## non-crystalline In–Ga–Zn oxide with [In]:[Ga]:[Zn] = 10:1:1, In atom (bonded to 6 O at 2.15 to 2.22 Å), non-defective cell, melt-quench realization 1
LAK on r2SCAN geometries results
remark: such values missed their lab check, which had only other elements; a learned potential made the glass
¹¹⁵In nuclear quadrupole coupling constant (C_Q): -33 MHz

## amorphous In-Ga-O with In:Ga = 3:1, In atom (bonded to 6 O at 2.06 to 2.45 Å), non-defective cell, melt-quench realization 2
LAK on r2SCAN geometries results
remark: such values missed their lab check, which had only other elements; a learned potential made the glass
¹¹⁵In nuclear quadrupole coupling constant (C_Q): -199 MHz

## amorphous InGaZnO4 (a-InGaZnO4), In atom (bonded to 4 O and 1 H; to 5 O without the defect; 1.97 Å from the defect) at interstitial H (charge -1; as H on metal; nearest metals Zn at 1.8 Å, In at 2.0 Å, Ga at 2.8 Å, Ga at 3.1 Å and In at 3.2 Å)
LAK on r2SCAN geometries results
remark: such values missed their lab check, which had only other elements; a learned potential made the glass; usually not the lowest form at this charge
¹¹⁵In nuclear quadrupole coupling constant (C_Q): -195 MHz

## amorphous In-Zn-O with In:Zn = 1:1, In atom (bonded to 6 O; to 5 O without the defect; 3.01 Å from the defect) at interstitial H (charge +1; as a hydroxyl; nearest metals In at 2.6 Å, Zn at 2.6 Å, In at 2.7 Å, In at 2.9 Å and In at 3.0 Å)
LAK on r2SCAN geometries results
remark: such values missed their lab check, which had only other elements; a learned potential made the glass; includes a lasting rearrangement of the glass
¹¹⁵In nuclear quadrupole coupling constant (C_Q): -146 MHz

## non-crystalline In–Ga–Zn oxide with [In]:[Ga]:[Zn] = 4:2:3, In atom (bonded to 6 O at 2.14 to 2.34 Å), non-defective cell, melt-quench realization 5
r2SCAN with semicore states results
remark: such values missed their lab check, which had only other elements; a learned potential made the glass
¹¹⁵In nuclear quadrupole coupling constant (C_Q): -195 MHz

## non-crystalline In–Ga–Zn oxide with [In]:[Ga]:[Zn] = 4:1:1, In atom (neighbours O at 2.13, 2.13, 2.18, 2.21 and 2.23 Å; H at 1.86 Å; nearest metal Ga at 3.13 Å; 1.86 Å from the defect) at an O vacancy holding one H (charge -1; as H on metal; the missing O was bonded to 3 In and 1 Ga; nearest metals In at 1.6 Å, In at 1.7 Å, In at 2.5 Å, In at 3.3 Å and In at 3.4 Å)
LAK on r2SCAN geometries results
remark: such values missed their lab check, which had only other elements; a learned potential made the glass; it may ionize in a larger cell; metals trap two of the electrons, and in HSE06 such forms are almost never as stable as charge +1; the sign means little, as η is near 1
¹¹⁵In nuclear quadrupole coupling constant (C_Q): -115 MHz
electric field gradient asymmetry parameter: 0.90

## amorphous In-Zn-O with In:Zn = 1:2, In atom (bonded to 5 O; to 6 O without the defect; 2.66 Å from the defect) at an O vacancy (charge +2; the missing O was bonded to 4 In; nearest metals In at 2.4 Å, In at 2.4 Å, In at 2.5 Å, In at 2.7 Å and Zn at 3.0 Å)
HSE06 on r2SCAN geometries results
remark: such values missed their lab check, which had only other elements; a learned potential made the glass; the structure isn't a minimum in HSE06
¹¹⁵In nuclear quadrupole coupling constant (C_Q): 266 MHz

## amorphous In2O3 (a-In2O3), In atom (bonded to 6 O; 2.83 Å from the defect) at interstitial H (charge +1; as a hydroxyl; nearest metals In at 2.7 Å, In at 2.7 Å, In at 2.8 Å, In at 3.1 Å and In at 3.3 Å)
LAK on r2SCAN geometries results
remark: such values missed their lab check, which had only other elements; a learned potential made the glass; includes a lasting rearrangement of the glass; the sign means little, as η is near 1
¹¹⁵In nuclear quadrupole coupling constant (C_Q): 119 MHz

## non-crystalline In–Ga–Zn oxide with [In]:[Ga]:[Zn] = 2:1:1, In atom (neighbours O at 2.05, 2.14, 2.17, 2.32, 2.42 and 2.42 Å; nearest metal Zn at 3.19 Å; 2.65 Å from the defect) at interstitial H (charge +1; as a hydroxyl; nearest metals In at 2.6 Å, In at 2.7 Å, In at 2.7 Å, Zn at 2.8 Å and Ga at 3.2 Å)
LAK on r2SCAN geometries results
remark: such values missed their lab check, which had only other elements; a learned potential made the glass
¹¹⁵In nuclear quadrupole coupling constant (C_Q): -324 MHz
electric field gradient asymmetry parameter: 0.64

## amorphous In-Ga-Zn oxide (In:Ga:Zn = 5:1:6), In atom (bonded to 6 O at 2.13 to 2.27 Å) (the lower in coupling of 2 such), defect-free, quenched sample 1
LAK on r2SCAN geometries results
remark: such values missed their lab check, which had only other elements; a learned potential made the glass
¹¹⁵In nuclear quadrupole coupling constant (C_Q): -93 MHz

## amorphous In-Zn-O with In:Zn = 1:3, In atom (bonded to 6 O at 2.11 to 2.38 Å), non-defective cell, melt-quench realization 2
r2SCAN results
remark: such values missed their lab check, which had only other elements; a learned potential made the glass
¹¹⁵In nuclear quadrupole coupling constant (C_Q): 229 MHz
electric field gradient asymmetry parameter: 0.61

## amorphous In-Ga-Zn oxide (In:Ga:Zn = 1:2:1), In atom (bonded to 6 O; 3.54 Å from the defect) at an O vacancy (charge +2; the missing O was bonded to 1 In and 2 Ga; nearest metals Ga at 2.1 Å, In at 2.4 Å, Ga at 2.5 Å, Ga at 3.2 Å and Ga at 3.4 Å)
r2SCAN results
remark: such values missed their lab check, which had only other elements; a learned potential made the glass
¹¹⁵In nuclear quadrupole coupling constant (C_Q): 324 MHz
electric field gradient asymmetry parameter: 0.79

## non-crystalline In–Ga–Zn oxide with [In]:[Ga]:[Zn] = 3:1:2, In atom (bonded to 6 O; 3.72 Å from the defect) at an O vacancy holding one H (charge +1; as H on metal; the missing O was bonded to 3 In; nearest metals In at 2.0 Å, In at 2.3 Å, In at 2.5 Å, Zn at 3.6 Å and In at 3.7 Å)
HSE06 on r2SCAN geometries results
remark: such values missed their lab check, which had only other elements; a learned potential made the glass
¹¹⁵In nuclear quadrupole coupling constant (C_Q): -246 MHz

## non-crystalline In–Ga–Zn oxide with [In]:[Ga]:[Zn] = 2:2:1, In atom (bonded to 6 O at 2.12 to 2.43 Å), non-defective cell, melt-quench realization 3
HSE06 on r2SCAN geometries results
remark: such values missed their lab check, which had only other elements; a learned potential made the glass
¹¹⁵In nuclear quadrupole coupling constant (C_Q): 179 MHz

## non-crystalline In–Ga–Zn oxide with [In]:[Ga]:[Zn] = 2:1:2, In atom (bonded to 5 O; 2.81 Å from the defect) at an O vacancy holding two H (charge 0; as two H on metals; the missing O was bonded to 1 In, 1 Ga and 2 Zn; nearest metals Zn at 2.0 Å, Zn at 2.0 Å, Ga at 2.5 Å, In at 2.8 Å and Zn at 3.1 Å)
LAK on r2SCAN geometries results
remark: such values missed their lab check, which had only other elements; a learned potential made the glass; includes a lasting rearrangement of the glass; the sign means little, as η is near 1
¹¹⁵In nuclear quadrupole coupling constant (C_Q): 195 MHz

## non-crystalline In–Ga–Zn oxide with [In]:[Ga]:[Zn] = 2:3:1, In atom (bonded to 5 O; to 6 O without the defect; 2.83 Å from the defect) at an O vacancy holding one H (charge -1; as H on metal; the missing O was bonded to 2 In, 1 Ga and 1 Zn; nearest metals In at 1.5 Å, In at 1.8 Å, In at 2.6 Å, In at 2.8 Å and Ga at 3.4 Å)
LAK on r2SCAN geometries results
remark: such values missed their lab check, which had only other elements; a learned potential made the glass; metals trap two of the electrons, and in HSE06 such forms are almost never as stable as charge +1
¹¹⁵In nuclear quadrupole coupling constant (C_Q): -219 MHz